First-principles data

Compound & Space group & Case & Method & Result \\
\hline
tetragonal indium tin oxide InSnO$_2$ & I4mm, no. 107 & - & r2SCAN meta-GGA & energy width ΔE of the transparent range above the lowest plasmon resonance 0.00 eV; hyperbolic bandwidth 0.74 eV; chroma 14; L* colour parameter 40; a* (redness/greenness) 3; b* color value (+ yellow, − blue) -13 \\
Cd2In6Sn2AsP9 & C2 & (011) surface & r2SCAN+rVV10 & surface energy 0.82 J m-2 \\